First-principles data

With DD-r2SCAN, we obtain for a vacancy–F defect pair (V(O)–F(O)) in α-aluminum oxide (net spin 0 μB at charge +3 and 1 μB at charge +2, in a metastable form at charge +3) (remark: the pair isn't bound at some charges) a mass-weighted displacement ΔQ between the charge states (+3/+2) of 1.88 amu^½ Å and a largest displacement of an atom between the charge states (+3/+2) of 0.20 Å.
With HSE06, we obtain for a Mg–Cd defect pair (Mg(Ga)–Cd(Ga)) in α-gallium(III) nitride (net spin 1 μB at charge -1 and 0 μB at charge -2) (remark: the pair isn't bound at some charges) a mass-weighted displacement ΔQ between the charge states (-1/-2) of 1.57 amu^½ Å and a largest displacement of an atom between the charge states (-1/-2) of 0.10 Å.
Calculations on a F atom occupying an O lattice site in HZO (space group #7) (on the O site with 1 Hf + 2 Zr neighbours at a mean 2.11 Å, net spin 1 μB at charge 0 and 0 μB at charge -1) with HISS yield a mass-weighted displacement ΔQ between the charge states (0/-1) of 4.71 amu^½ Å and a largest displacement of an atom between the charge states (0/-1) of 0.48 Å.
Calculations on a Hg atom occupying a Ti lattice site in rutile titania (net spin 1 μB at charge +1 and 0 μB at charge 0) with HISS (remark: one charge is never the lowest (negative U); depends on the cell's size) yield a mass-weighted displacement ΔQ between the charge states (+1/0) of 1.60 amu^½ Å and a largest displacement of an atom between the charge states (+1/0) of 0.14 Å.
Calculations on a Pt atom occupying an Al lattice site in wurtzite aluminum nitride (space group #186) (net spin 3 μB at charge 0 and 2 μB at charge -1) with DD-r2SCAN yield a mass-weighted displacement ΔQ between the charge states (0/-1) of 2.03 amu^½ Å and a largest displacement of an atom between the charge states (0/-1) of 0.16 Å.
With DD-r2SCAN, we obtain for Pt on Si's site next to S on Si's site in diamond cubic Si (space group Fd-3m) (net spin 0 μB at charge +2 and 1 μB at charge +1) a mass-weighted displacement ΔQ between the charge states (+2/+1) of 1.45 amu^½ Å and a largest displacement of an atom between the charge states (+2/+1) of 0.10 Å.
Calculations on a native Ga interstitial in cubic gallium(III) phosphide (net spin 1 μB at charge 0 and 0 μB at charge -1) with HSE06 (remark: one charge is never the lowest (negative U)) yield a mass-weighted displacement ΔQ between the charge states (0/-1) of 3.35 amu^½ Å and a largest displacement of an atom between the charge states (0/-1) of 0.32 Å.
Calculations on a vacancy–As defect pair (V(C)–As(C)) in carbon (space group #227) (net spin 2 μB at charge +1 and 1 μB at charge 0) with r2SCAN yield a mass-weighted displacement ΔQ between the charge states (+1/0) of 0.19 amu^½ Å and a largest displacement of an atom between the charge states (+1/0) of 0.02 Å.
With r2SCAN, we obtain for the B interstitial in alpha-quartz silicon dioxide (net spin 1 μB at charge +2 and 0 μB at charge +1, in a metastable form at charge +1) (remark: one charge is never the lowest (negative U)) a mass-weighted displacement ΔQ between the charge states (+2/+1) of 6.64 amu^½ Å and a largest displacement of an atom between the charge states (+2/+1) of 0.74 Å.
With r2SCAN, we obtain for a Mo atom occupying a Cd lattice site in zinc-blende cadmium telluride (space group #216) (net spin 3 μB at charge +1 and 4 μB at charge 0) a mass-weighted displacement ΔQ between the charge states (+1/0) of 6.11 amu^½ Å and a largest displacement of an atom between the charge states (+1/0) of 0.23 Å.
Calculations on a Sc atom occupying a Ce lattice site in ceria (cerium dioxide) (net spin 2 μB at charge +1 and 1 μB at charge 0) with HISS (remark: the same atoms are lower as another defect) yield a mass-weighted displacement ΔQ between the charge states (+1/0) of 3.57 amu^½ Å and a largest displacement of an atom between the charge states (+1/0) of 0.26 Å.
With HSE06+D3(BJ), we obtain for the O interstitial near the amorphous HfO2/monolayer WS2 interface (0.3 Å into the monolayer WS2 from interface 1, bonded to 3 Hf at charge +1, bonded to 3 Hf at charge -2) (remark: one site in one model; includes a wider rearrangement of the stack; the defect moves or rebonds away from this site; not converged with the cell's size; its depth differs with its charge; this method missed its lab check; includes rebonding) a mass-weighted displacement ΔQ between the charge states (0/-2) of 16.8 amu^½ Å.
With HSE06, we obtain for a Se atom occupying an O lattice site in bixbyite indium(III) oxide (net spin 0 μB at charge +2 and 1 μB at charge +1) (remark: one charge is never the lowest (negative U)) a mass-weighted displacement ΔQ between the charge states (+2/+1) of 4.93 amu^½ Å and a largest displacement of an atom between the charge states (+2/+1) of 0.33 Å.
Calculations on interstitial O in monoclinic ZrO2 (space group P21/c) (net spin 1 μB at charge +1 and 0 μB at charge 0) with HISS (remark: one charge is never the lowest (negative U)) yield a mass-weighted displacement ΔQ between the charge states (+1/0) of 5.73 amu^½ Å and a largest displacement of an atom between the charge states (+1/0) of 0.87 Å.
With HISS, we obtain for a Sn–N defect pair (Sn(Ga)–N(O)) in IGZO (space group #10) (with its cations ordered, on the O site with 2 Ga + 2 Zn neighbours at a mean 2.03 Å, net spin 1 μB at charge +3 and 0 μB at charge +2) (remark: one charge is never the lowest (negative U); the pair isn't bound at some charges) a mass-weighted displacement ΔQ between the charge states (+3/+2) of 3.54 amu^½ Å and a largest displacement of an atom between the charge states (+3/+2) of 0.28 Å.
Calculations on a H–P defect pair (H(i)–P(C)) in 4H-silicon carbide (on the hexagonal site of C, net spin 0 μB at charge +2 and 1 μB at charge +1, in a metastable form at charge +2) with DD-r2SCAN (remark: one charge is never the lowest (negative U); the pair isn't bound at some charges) yield a mass-weighted displacement ΔQ between the charge states (+2/+1) of 2.26 amu^½ Å and a largest displacement of an atom between the charge states (+2/+1) of 1.38 Å.